Compound & Case & Method & Remark & ΔG⦵ at 25 °C [kJ mol⁻¹] \\
\hline
aqueous conversion of [Ce(NCS)(H2O)7]²⁺ (dodecahedral, doublet, ligand bound by 1 N) to [Ce(NCS)(H2O)6]²⁺ (capped trigonal prismatic, doublet, ligand bound by 1 N) & balanced by liquid water; ligand, in any protonation state: thiocyanate & ωB97M-V/SMD//B3LYP-D4 with no outer waters & not checked against measurements & 11.3 \\
aqueous conversion of [Sn(CH2N5)(OH)(H2O)2] (distorted seesaw, singlet, ligand bound by 1 ring N) to [Sn(CH3N5)(OH)2] (trigonal pyramidal, singlet, ligand bound by 1 ring N, protonated at ring N) & balanced by liquid water; ligand, in any protonation state: 5-aminotetrazolate & LC-ωPBE-D3(BJ)/SMD//B3LYP-D4 with no outer waters & not checked against measurements & -19.3 \\
the aqueous conversion of [Ca(C2H4NO2)(OH)(H2O)5] (capped trigonal prismatic, singlet, ligand bound by 1 carboxyl O) to [Ca(C2H4NO2)(OH)(H2O)4] (capped trigonal prismatic, singlet, ligand bound by 1 amine N and 1 carboxyl O) & balanced by liquid water; ligand, in any protonation state: glycinate & ωB97M-V/SMD//B3LYP-D4 with no outer waters & not checked against measurements & -4.6 \\
aqueous conversion of [Ga(C7H4O3)(H2O)4]⁺ (octahedral, singlet, ligand bound by 1 carboxyl O and 1 phenolic O) to [Ga(C7H5O3)(OH)(H2O)2]⁺ (trigonal bipyramidal, singlet, ligand bound by 1 carboxyl O and 1 phenolic O, protonated at carboxyl O) & balanced by liquid water; ligand, in any protonation state: salicylate & ωB97M-V/SMD//B3LYP-D4 with no outer waters & not checked against measurements & 15.3 \\
aqueous conversion of [Ca(NH2OH)(OH)(H2O)6]⁺ (dodecahedral, singlet, ligand bound by 1 amine N, protonated at O on N) to [Ca(NH2O)(H2O)6]⁺ (capped trigonal prismatic, singlet, ligand bound by 1 O on N) & balanced by liquid water; ligand, in any protonation state: hydroxylamine & PBE0-D3(BJ)/SMD//B3LYP-D4 with no outer waters & not checked against measurements & -7.0 \\
aqueous conversion of [Ce(H3SiO4)2(OH)(H2O)4] (distorted capped trigonal prismatic, doublet, ligand bound by 2 O, protonated at O ×6) to [Ce(H2SiO4)(H3SiO4)(H2O)5] (dodecahedral, doublet, ligand bound by 3 O, protonated at O ×5) & balanced by liquid water; ligand, in any protonation state: silicate & r2SCAN-D4/SMD//B3LYP-D4 with no outer waters & not checked against measurements; Ce's f orbital was held fixed, which can move it by several kJ/mol & 15.2 \\
the aqueous conversion of [Hg(C5H7O2)(OH)(H2O)] (T-shaped, singlet, ligand bound by 1 C) to [Hg(C5H7O2)(OH)] (linear, singlet, ligand bound by 1 C) & balanced by liquid water; ligand, in any protonation state: acetylacetonate & ωB97M-V/SMD//B3LYP-D4 with 12 explicit outer waters and a learned potential's vibrations & not checked against measurements; unsure by about 10 kJ/mol & 0.0 \\
aqueous conversion of [Ti(C2H8O7P2)(OH)2(H2O)2]²⁺ (octahedral, singlet, ligand bound by 2 phosphoryl O, protonated at alcohol O and phosphoryl O ×4) to [Ti(C2H6O7P2)(H2O)5]²⁺ (pentagonal bipyramidal, singlet, ligand bound by 2 phosphoryl O, protonated at alcohol O and phosphoryl O ×2) & balanced by liquid water; ligand, in any protonation state: 1-hydroxyethane-1,1-diphosphonate & PBE0-D3(BJ)/SMD//B3LYP-D4 with no outer waters & not checked against measurements & 36.0 \\
the aqueous conversion of [Cu(C2H3O2)3(H2O)2]⁻ (square pyramidal, doublet, ligand bound by 3 carboxyl O) to [Cu(C2H3O2)3]⁻ (square planar, doublet, ligand bound by 4 carboxyl O) & balanced by liquid water; ligand, in any protonation state: acetate & r2SCAN-D4/SMD//B3LYP-D4 with no outer waters & not checked against measurements & 0.5 \\
aqueous conversion of [Ce(C6H8N3O2)(H2O)7]²⁺ (tricapped trigonal prismatic, doublet, ligand bound by 1 amine N and 1 carboxyl O, protonated at ring N) to [Ce(C6H8N3O2)(H2O)5]²⁺ (square antiprismatic, doublet, ligand bound by 1 amine N, 1 carboxyl O and 1 ring N, protonated at ring N) & balanced by liquid water; ligand, in any protonation state: L-histidinate & r2SCAN-D4/SMD//B3LYP-D4 with no outer waters & not checked against measurements; Ce's f orbital was held fixed, which can move it by several kJ/mol & 0.1 \\
aqueous conversion of [YBr(H2O)7]²⁺ (square antiprismatic, singlet) to [YBr(H2O)6]²⁺ (capped octahedral, singlet) & balanced with H2O(l) & PBE0-D3(BJ)/SMD//B3LYP-D4 with no outer waters & not checked against measurements & 7.3 \\
aqueous conversion of [Ce(HPO4)(H2PO4)(H2O)4] (pentagonal bipyramidal, doublet, ligand bound by 3 phosphoryl O, protonated at phosphoryl O ×3) to [Ce(HPO4)(H2PO4)(H2O)7] (capped square antiprismatic, doublet, ligand bound by 2 phosphoryl O, protonated at phosphoryl O ×3) & balanced by liquid water; ligand, in any protonation state: phosphate & ωB97M-V/SMD//B3LYP-D4 with 12 explicit outer waters and a learned potential's vibrations & not checked against measurements; unsure by about 10 kJ/mol & 13.0 \\